Simulation summary

Compound, Space group, System, Theory, Theoretical bandgap [eV]
Ag₃HfF₇, #8, -2.4% uniaxial strain along [100], DFT-LDA, 1.41